## BaScIrO6 (P312)
r2SCAN results
DOS near EF (about ±0.4 eV): 0.385 states/eV per atom
degree of spin polarisation around EF: 91.52 %
maximum spin magnetic moment on a single atom: 0.908 μ_B

## Mg₄Rh₂SnGe (P6̄m2, #187), (112̄0) surface plane, 4.4 Å film
HSE06 results
work function φ: 3.90 eV

## ordered CdSe₀.₆Te₀.₄ (R3m, #160), (010) surface plane, 4.4 Å film
r2SCAN results
ionization potential: 5.83 eV

## Ti₃Mo₂ (R3̄m, #166)
EAM (force field) results
lowest zone-centre optic mode frequency (negative when imaginary): 172.5 cm-1